DFT results

formula & symmetry & method & remark & total magnetic moment per atom [μB per atom] \\
\hline
diarsenic triselenide (As$_{2}$Se$_{3}$) & C2/m, No. 12 & r2SCAN+D4 & - & 0.00 \\
Ga$_{2}$AgZr$_{7}$ & P4/mmm, No. 123 & PBEsol & - & 0.00 \\
Al$_{4}$InZnAs$_{5}$Te & Pmn2$_{1}$, No. 31 & r2SCAN & - & 0.00 \\
Cr$_{2}$Ti & I4/mmm, No. 139 & r2SCAN & - & 0.00 \\
Fe$_{13}$O$_{20}$ & P2$_{1}$/c, No. 14 & r2SCAN & - & 0.00 \\
CrFeCa$_{2}$O$_{5}$ & Pmc2$_{1}$, No. 26 & r2SCAN+U & - & 0.00 \\
NbYC$_{2}$ & Pnma, No. 62 & r2SCAN & - & 0.00 \\
Cs2TiTeS2 & Cmcm & r2SCAN & - & 0.00 \\
RbOsP$_{2}$O$_{8}$ & C2/m, No. 12 & r2SCAN & - & 0.00 \\
AgAlSnSe4 & I-4 & r2SCAN & - & 0.00 \\
Ga$_{2}$CuCo & P4/mmm, No. 123 & r2SCAN & - & 0.00 \\
LaBa$_{3}$H$_{9}$ & P3m1, No. 156 & r2SCAN & - & 0.00 \\
MgCo8Al7 & Pm-3m & r2SCAN & - & 0.00 \\
RbSiF$_{5}$ & Cm, No. 8 & r2SCAN+rVV10 & - & 0.00 \\
manganese mononitride (MnN) & Cm, No. 8 & r2SCAN & - & 0.07 \\
Sr3As4 & Fdd2 & r2SCAN+rVV10 & - & 0.00 \\
CaGe$_{3}$ & R-3m, No. 166 & r2SCAN+rVV10 & - & 0.00 \\
Rb$_{2}$CsSeF & Pna2$_{1}$, No. 33 & r2SCAN & - & 0.00 \\
BiLa$_{3}$Te$_{3}$ & R3c, No. 161 & r2SCAN+rVV10 & - & 0.00 \\
HfMgB$_{4}$ & P6/mmm, No. 191 & r2SCAN & - & 0.00 \\
ReLa$_{7}$Rb$_{24}$O$_{24}$ & Pm, No. 6 & r2SCANh & the magnetic order is undecided & 0.04 \\
Ca$_{15}$MgSe$_{16}$O$_{48}$ & P1, No. 1 & r2SCANh & - & 0.00 \\
PtAl3 & Cmcm & r2SCAN & - & 0.00 \\
KMn$_{2}$P$_{3}$O$_{12}$ & P2$_{1}$3, No. 198 & r2SCAN+U & - & 0.00 \\